Computed values

clean (111) surface of platinum, one impact of a neutral 14.3 eV Xe atom, incident at 45° from the normal, on a line that passes 1.84 Å from Pt at the top and 1.91 Å from Pt at the top, slab at 0 K, depths below the host's highest atom, negative above it; r2SCAN molecular dynamics (remark: one trajectory, not a mean); kinetic energy of the substrate at t = 1.3 fs: 0.00 eV; kinetic energy of the substrate at t = 16.5 fs: 0.00 eV; kinetic energy of the substrate at t = 30.6 fs: 0.00 eV; kinetic energy of the substrate at t = 44.8 fs: 0.00 eV; kinetic energy of the substrate at t = 59 fs: 0.01 eV; kinetic energy of the substrate at t = 73.8 fs: 0.11 eV
Cl-terminated Si(100)-(2×1) (one Cl per dimer atom), one impact of a neutral 35 eV Ar atom, incident along the normal, aimed at a point 0.1 Å from the highest Si atom, on a line that passes 0.75 Å from Cl 1.9 Å above the top and 0.10 Å from Si at the top, slab at 0 K, depths below the host's highest atom, negative above it; r2SCAN molecular dynamics (remark: one trajectory, not a mean); kinetic energy of the substrate at t = 1 fs: 0.00 eV; kinetic energy of the substrate at t = 6 fs: 0.00 eV; kinetic energy of the substrate at t = 11 fs: 0.01 eV; kinetic energy of the substrate at t = 16.2 fs: 0.45 eV; kinetic energy of the substrate at t = 21.1 fs: 4.58 eV; kinetic energy of the substrate at t = 22.6 fs: 7.25 eV